Computed values

[DFT-PBEsol] amorphous-phase Ru35Ta65, melted and then quenched (remark: a learned potential made the glass): shortest Ru–Ru distance = 2.43 Å, d_min(Ru–Ta) = 2.38 Å, shortest Ta–Ta distance = 2.53 Å